crystal & system & method & remark & segregation energy ΔE_seg from a bulk Mo substitutional site (negative if bound) [eV] \\
\hline
W at the Σ7 (321)[-111] symmetric tilt grain boundary in bcc Mo & substitutional at the most open Mo site, one solute per 0.93 nm² & r²SCAN & this method missed its lab check & 0.10 \\